Simulation summary

[HSE06 hybrid DFT] BaAgGaGe2 (I-4m2), (100) surface, 9.2 Å film: vacuum work function = 3.35 eV
[r2SCAN meta-GGA] Mg2Pt5Au (#55), neutral Mg on the Pt site (MgPt) (site 2 of 3), 32-site supercell: mean radial shift ⟨Δr⟩ of the defect's first neighbours (negative if inward) = 0.009 Å, maximum host-atom displacement Δr_max = 0.111 Å
[MACE-MPA-0 (machine-learned potential)] Fe2Co5Ge (Pbam) (remark: without LO-TO splitting): top zone-centre optical mode = 265 cm^-1
[WC] InAl4Sb5 (I-4m2) (remark: doubtful: it includes the strain energy of another functional's geometry): formation energy from the elements = -0.12 eV atom⁻¹
[r2SCAN meta-GGA] RhPt3 (#221), Pd substituting for Pt (PdPt), 3.7% Pd substitution: lattice parameter a = 3.905 Å, average distance from the dopant site to its 12 nearest neighbors = 2.761 Å, atomic volume change ΔΩ/Ω0 = -0.114 %
[GGA-PBEsol] Ti4WGe3 (#140) (remark: without LO-TO splitting): top zone-centre optical mode = 320 cm^-1
[GGA-PBEsol] MgNi4Ga3 (#166), Al substituting for Ga (AlGa) (8-fold site), 1 of 12 replaced: density of states within about 0.4 eV of the Fermi energy = 0.483 states/eV per atom
[r2SCAN meta-GGA] Zn2HgIn3P3S3 (#8): directionally averaged hole effective mass (harmonic mean) = 0.233 m0, formation energy referenced to the R3m phases of HgInPS and ZnInPS = -6.213 meV/atom
[HSE06 hybrid DFT] ilmenite-type ZnGeO3 (#148), Fe substituting for Zn (FeZn), 1 of 8 replaced: calculated E_LUMO − E_HOMO = 1.974 eV, net μ_spin per cell = 4 Bohr magnetons, maximum site-projected spin moment = 3.676 Bohr magnetons
[r2SCAN meta-GGA] Fe6CrMo2Mn3 (Immm) (remark: doubtful): formation energy from the elements = 0.19 eV atom⁻¹
[GGA-PBEsol] Sr6AlSb2 (P-62m), (10-10) surface, 14.9 Å film: γ_surf = 0.44 J/m²
[r²SCAN+D3(BJ)] Sn3PtS5Se3 (#6): lattice parameter a = 6.383 Å, lattice constant b = 3.698 Å, cell parameter along the c axis = 11.86 Å